Computed values

Compound & Space group & System & Functional & Result \\
\hline
ZnY$_6$Ag & P-6m2 & - & PBE & volume per atom 27.4 Å^3/atom \\
BaSrRu$_2$O$_6$ & P4/mmm & (001) in-plane biaxial strain of -1.5% & PBE & unit-cell edge length a 3.950 Å; unit-cell edge length c 8.086 Å; D$_{calc}$ 6.883 g/cm³; mean nearest-neighbour distance 2.146 Å; shortest Sr nearest-neighbour distance 2.770 Å; longest Sr bond length in the first coordination shell 2.793 Å \\